Computed values

| formula | symmetry | system | functional | result |
|---|---|---|---|---|
| Y4N3S | R-3m, No. 166 | - | r2SCAN meta-GGA | magnetization M 0.00 μ_B/atom |
| AgZn2BO4 | I-4 | (110) surface | r2SCAN meta-GGA | γ_surf 0.97 J m⁻² |
| Ag5Pd4 | I4/mmm, No. 139 | - | r2SCAN meta-GGA | electronic DOS g(EF) 0.31 per eV per atom |
| CuK5Sb2 | R-3m, No. 166 | - | r2SCAN meta-GGA | formation energy from the elements -0.49 eV per atom |
| Ti3GeN2 | P63/mmc | face: (1 0 0) | r2SCAN meta-GGA | average surface energy γ_avg of the Wulff particle 1.83 J m⁻²; percentage area of the main crystallographic form in the equilibrium habit 37 %; flatness of the Wulff construction 1; equilibrium crystal shape (ECS) elongation 1.47; degree of sphericity of the equilibrium crystal habit 0.93; formation energy of a 5-nanometer particle -1.335 eV per atom |
| Mn3Cs6Cl14 | P3, No. 143 | - | r2SCAN+U+rVV10 | theoretical density 3.01 g/cc; signed distance to the hull of all other phases (positive above) 73 meV/atom |
| Ca2NaCl5 | Cmcm, No. 63 | start: r²SCAN | G0W0 from r2SCAN | minimum direct gap from r²SCAN-based G₀W₀ 8.51 eV; energy of the minimum direct gap above Eg in r²SCAN-based G₀W₀ 0.00 eV |
| TaBO4 | I41/amd | (100) surface, against: InP | HSE06, as a correction to r2SCAN | IP_HSE06 9.02 eV; EA (HSE06) 3.76 eV |